Computed values

Within HISS, the H interstitial near the amorphous Al2O3/bixbyite In2O3(001) interface (z = 4.9 Å into a-Al2O3 (z = 0 at interface 2), nearest bonded atoms 1 O at q = +1 and 2 Al at q = -1) (remark: one site in one model; a metastable level in HSE06; its depth differs with its charge; the same calculation in HSE06 missed its lab check) is found to have an ε(0/-1) − E_VBM of bixbyite In2O3 of 2.97 eV.